Simulation summary

We ran r2SCAN on Ga4Ir2ScY (Amm2) and found that its interband ε2 (0.5 eV) is 39, its interband ε2 (0.75 eV) is 34, its interband ε2 (1 eV) is 28, its interband ε2 (1.25 eV) is 24, its interband ε2 (1.5 eV) is 17 and its interband ε2 (2 eV) is 16.
We ran r2SCAN on Zn9Ag2Zr (R-3m) and found that its interband ε2 (3 eV) is 27 and its interband ε2 (5 eV) is 5.4.
We ran r2SCAN on Zn2Au2Sb (I4/mmm) and found that its interband ε2 (3 eV) is 14 and its interband ε2 (5 eV) is 5.0.
We ran r2SCAN on Bi3Au8Ca (R3m) and found that its interband ε2 (0.5 eV) is 71, its interband ε2 (0.75 eV) is 48, its interband ε2 (1 eV) is 39, its interband ε2 (1.25 eV) is 36, its interband ε2 (1.5 eV) is 35 and its interband ε2 (2 eV) is 28.
We ran r2SCAN on In3Ag5Mg2 (C2/m) and found that its interband ε2 (0.5 eV) is 72, its interband ε2 (0.75 eV) is 68, its interband ε2 (1 eV) is 47, its interband ε2 (1.25 eV) is 36, its interband ε2 (1.5 eV) is 31 and its interband ε2 (2 eV) is 23.
When ZnPt4Pd4 (I4/mmm) is calculated with r2SCAN, the interband ε2 (3 eV) is 11 and the interband ε2 (5 eV) is 4.9.
When Ga2Zn3Ca2 (C2/m) is calculated with r2SCAN, the interband ε2 (3 eV) is 9.6 and the interband ε2 (5 eV) is 5.4.
When Pd2YbAs2 (I4/mmm) is calculated with r2SCAN, the interband ε2 (0.5 eV) is 58, the interband ε2 (0.75 eV) is 35, the interband ε2 (1 eV) is 18, the interband ε2 (1.25 eV) is 16, the interband ε2 (1.5 eV) is 14 and the interband ε2 (2 eV) is 13.